DFT results

According to HSE06, NaAgCdPbO$_4$ (space group #82) has an atomic volume of 17 Å^3/atom.
According to r2SCAN, Zr$_6$WPt (space group #139) has a formation enthalpy of -0.2 eV per atom.
According to PBEsol+SOC, L21 TiCu$_2$Al has an electronic density of states near the Fermi level (within about 0.2 eV) of 0.425 states/eV per atom and an average v$_F$ of 4.933 10⁵ m/s.
According to r2SCAN, RbO2Cl (space group Cmcm) (-0.5% biaxial strain in the (001) plane) has a strain energy per atom of 0.135 meV per atom and an average in-plane stress (σ$_{xx}$ + σ$_{yy}$)/2 (tensile > 0) of -0.218 GPa.